Simulation summary

BiSb3Te6, sheet, +1.5% biaxial strain in its plane
functional: HSE06
electron affinity: 4.41 eV

orthorhombic Ta2O5 in Cmmm, (001) plane strained biaxially by -0.8%
functional: PBEsol
strain energy: 3.343 meV atom⁻¹
mean in-plane stress σ∥ (positive = tensile): -4.981 GPa

rhombohedral NbTaK2O6 in R3m, at 4 GPa
functional: r²SCAN
cell volume per atom: 12.5 A^3/atom

2H-GaSb, (0001) plane strained biaxially by +3.6%
functional: PBEsol
cell length a: 4.463 Å
length of lattice vector c: 6.991 Å
crystallographic density Dx: 5.274 g/cm³
average distance from each atom to its closest neighbor: 2.667 Å
shortest bond length from Sb to its first coordination sphere: 2.667 Å
longest Sb–neighbour distance in the first coordination sphere: 2.706 Å
measured: unstrained GaSb (cubic, F-43m): density = 5.61 g/cm³

tetragonal TaLaCa2O6 in I4/m
functional: PBE
remark: doubtful: it includes the strain energy of another functional's geometry
ΔHf: -2.96 eV/atom

Al4P2AsSb in Pmm2, -1% uniaxial strain along [010]
functional: PBEsol
longest Al–neighbour distance in the first coordination sphere: 2.611 Å
mean lateral strain ε_lat: 0.264 %

hexagonal Co7Tm2B3 in P6/mmm
functional: PBE
cell length a: 4.979 Å
length of lattice vector c: 12.75 Å
measured: a = 4.996 Å (298 K)

rhombohedral TaTiC2 in R-3m
functional: PBE
cell volume per atom: 10.7 A^3/atom

trigonal Rb3Cl2Br in P-3m1, constrained to the Cs3Cl2Br lattice
functional: PBE0@PBE
computed Eg (direct): 6.039 eV

CsCl-type RuNb
functional: r²SCAN
remark: doubtful: the cell is unstable against strain in DFT
elastic stiffness coefficient c11: 125.8 GPa
elastic stiffness coefficient c12: 311.8 GPa
elastic stiffness coefficient c44: 70.20 GPa

rhombohedral SnPbSe2 in R-3m
functional: LDA
cell volume per atom: 26.3 A^3/atom

Ge2CO2 in I-4m2
functional: PBE+D3(BJ)
elastic stiffness coefficient c11: 317.8 GPa
elastic stiffness coefficient c12: 2.19 GPa
elastic stiffness coefficient c13: 32.13 GPa
elastic stiffness coefficient c33: 40.62 GPa